{"formula": "Zr4N3H", "sg": "R3m", "xc": "DFT (r2SCAN)", "cell volume per atom [Å3/atom]": 12.3}
{"formula": "Sc2InS4", "sg": "C2/m", "xc": "DFT (r2SCAN)", "cell volume per atom [Å3/atom]": 22.7}
{"formula": "Cu2Ta3NbO11", "sg": "C2/c", "xc": "r²SCAN+U", "cell volume per atom [Å3/atom]": 12.3}
{"formula": "CuHgInTe3", "sg": "P2221", "xc": "hybrid DFT (HSE06)", "cell volume per atom [Å3/atom]": 32.1}